Task: estimate the PBEsol result for B substituting for C (site 1 of 3) in Zr6C5O in C2/m (1 in 20).
Answer: substitutional energy 1.0 eV

Q: What does r2SCAN give for sulfur substituting for selenium (site 1 of 3) in monoclinic Sc6SbSe5 in C2/m, #12 (1 out of 20)?
A: The substitutional energy is -0.7 eV.

Q: What does SCAN give for Te substituting for Po in Rb2PoCl6 in I4/m (1 in 4) (remark: doubtful: it includes the strain energy of another functional's geometry)?
A: The substitutional energy is 0.3 eV.

Task: estimate the HSE06 result for fluorine substituting for nitrogen (next to 6 Hf) in trigonal ordered Hf1.5Zr0.5N in P-3m1, #164 (1 out of 12).
Answer: substitutional energy 0.6 eV

Task: estimate the rMS-RPBEl result for silicon substituting for palladium in delta-Pd2Al3 (1 out of 18) (remark: doubtful: it includes the strain energy of another functional's geometry).
Answer: substitutional energy 2.6 eV

Task: estimate the r2SCAN+rVV10 result for chromium substituting for tungsten in trigonal Nb5WC3 (niobium tungsten carbide) in P3m1, #156 (1 out of 4).
Answer: substitutional energy 0.7 eV

Q: What does SevenNet-l3i5+D3(BJ) (machine-learned potential) give for vanadium substituting for silicon in hexagonal WSi2 in P6222, #180 (1 out of 18)?
A: The substitutional energy is 0.0 eV.

Q: What does PBEsol give for zinc substituting for nitrogen in cubic AgBC4N4 in P-43m, #215 (1 out of 16)?
A: The substitutional energy is 5.3 eV.

Q: What does PBEsol give for gallium substituting for antimony in chalcostibite CuSbS2 in Pnma, #62 (1 out of 8)?
A: The substitutional energy is -0.4 eV.

Task: estimate the HSE06 result for cadmium substituting for silicon (site 3 of 3) in 6H-SiC in P63mc, #186 (1 out of 24).
Answer: substitutional energy 6.6 eV

Task: estimate the HSE06 result for aluminum substituting for nickel in hexagonal Sr2NiCuSb2 (strontium nickel copper antimonide) in P-6m2, #187 (1 out of 4) (remark: doubtful: it includes the strain energy of another functional's geometry).
Answer: substitutional energy -0.2 eV

Q: What does LDA give for Cd substituting for In in AgInSn in F-43m (1 in 8) (remark: doubtful: it includes the strain energy of another functional's geometry)?
A: The substitutional energy is 0.1 eV.